4H-carborundum, Cl_C-C_Si pair, at the h site of C and the k site of Si, spin moment 0 μB in charge state +1 and 1 μB in charge state 0 by HSE06 + one-dimensional multiphonon theory (remark: the carrier changes its orbital on the way; depends on the cell's size; from an extrapolated curve; near or past the s-wave limit, so it only shows fast capture; such values missed their lab check badly, and real capture can be far faster) → electron trapping cross-section at 300 K, direct multiphonon mechanism, trap charge +1 before capture 4.4e-13 cm², electron trapping cross-section at 150 K, direct multiphonon mechanism, trap charge +1 before capture 9.6e-13 cm², electron trapping cross-section at 450 K, direct multiphonon mechanism, trap charge +1 before capture 2.6e-13 cm², direct multiphonon rate coefficient for electron capture at T = 300 K into the defect with initial charge q = +1 8.7e-06 cm³/s, local Arrhenius activation energy of the electron-capture cross-section σn at about 300 K, trap charge +1 before capture -0.03 eV